Calculated properties

According to r²SCAN, IrNa4Rh3S8 (R-3m) has a ΔE(VB1–VB2) of 0.12 eV.

According to r²SCAN, C3HgKN3S3 (P21/m) has a ΔE(VB1–VB2) of 0.00 eV.

According to r²SCAN, Rb2MgSn (Cmcm) has a ΔE(VB1–VB2) of 0.21 eV.

According to r²SCAN, Pa2MgSb2N2 (C2/m) has a ΔE(VB1–VB2) of 0.16 eV.

At the r2SCAN+rVV10 level, C4H14B5NO11 (P-1) shows a ΔE(VB1–VB2) of 0.02 eV.

According to r2SCAN+rVV10, Bi3SbSe3 (P21/m) has a ΔE(VB1–VB2) of 0.08 eV.

According to r2SCAN+rVV10, Ag2Rb2S4Si (C2/c) has a ΔE(VB1–VB2) of 0.06 eV.

According to r2SCAN+rVV10, CeCs2Se6U (Fm-3m) has a ΔE(VB1–VB2) of 0.00 eV.

According to r2SCAN+rVV10, AtK3O (Pm-3m) has a ΔE(VB1–VB2) of 0.00 eV.

At the r²SCAN level, Ag2Br6Hg7P8 (C2/m) shows a ΔE(VB1–VB2) of 0.46 eV.

At the r2SCAN+rVV10 level, HfP2S6 (R3) shows a ΔE(VB1–VB2) of 0.30 eV.

According to r2SCAN+rVV10, C12H12N2O2S2Zn (Fdd2) has a ΔE(VB1–VB2) of 0.00 eV.

At the r²SCAN level, AgBiMo2O8 (I-4m2) shows a ΔE(VB1–VB2) of 0.53 eV.

At the r²SCAN level, AlBO4Sn (Pnma) shows a ΔE(VB1–VB2) of 0.23 eV.

According to r2SCAN+rVV10, C15H11ClO2 (P-1) has a ΔE(VB1–VB2) of 0.05 eV.

According to r2SCAN+rVV10, Ag2Cl6HgPb (R3) has a ΔE(VB1–VB2) of 0.00 eV.

At the r2SCAN+rVV10 level, C5H6N4O (P21/c) shows a ΔE(VB1–VB2) of 0.00 eV.

At the r2SCAN+rVV10 level, Cs3ErNd2Se6 (C2/m) shows a ΔE(VB1–VB2) of 0.00 eV.

According to r2SCAN+rVV10, Br4I2Rb2Sn (I4/m) has a ΔE(VB1–VB2) of 0.00 eV.

According to r2SCAN+rVV10, portlandite CaH2O2 has a ΔE(VB1–VB2) of 0.00 eV.

At the r²SCAN level, Ba8Bi4O24Zr3 (I4/mmm) shows a ΔE(VB1–VB2) of 0.00 eV.

At the r²SCAN level, Ag2CuPS4 (I-4) shows a ΔE(VB1–VB2) of 0.01 eV.

At the r2SCAN+rVV10 level, Br6InNa2Tl3 (C2/m) shows a ΔE(VB1–VB2) of 1.09 eV.

According to r²SCAN, Rb2Na3ReO6 (C2/m) has a ΔE(VB1–VB2) of 0.01 eV.

According to r²SCAN, Ca2PbZrO6 (R3) has a ΔE(VB1–VB2) of 0.00 eV.

At the r2SCAN+rVV10 level, I6Li3Y (C2) shows a ΔE(VB1–VB2) of 0.00 eV.

According to r2SCAN+rVV10, Na2TaNbTe4 (P-6m2) has a ΔE(VB1–VB2) of 0.16 eV.

At the r2SCAN+rVV10 level, C22H23ClN2O3 (P1) shows a ΔE(VB1–VB2) of 0.15 eV.

According to r2SCAN+rVV10, Hg2C2S3I4 (P21/c) has a ΔE(VB1–VB2) of 0.00 eV.

According to r2SCAN+rVV10, Bi2Pb3Po2S4 (R-3m) has a ΔE(VB1–VB2) of 0.39 eV.

At the r2SCAN+rVV10 level, Sr4SbNTe (Cmcm) shows a ΔE(VB1–VB2) of 0.00 eV.

According to r²SCAN, Hf(P2S6)2 (I41/a) has a ΔE(VB1–VB2) of 0.00 eV.